compound, space group, theory, magnetic moment per atom [μB/atom]
cubic perovskite SrNbO3, Pm-3m, r2SCAN meta-GGA, 0.0
ordered Mg0.75Zn0.25O, "Pm-3m, cubic", r2SCAN meta-GGA, 0.0
NbRbO3, "R3m, rhombohedral", r2SCAN meta-GGA, 0.0
GaLiSiO4, "Imma, orthorhombic", r2SCAN meta-GGA, 0.0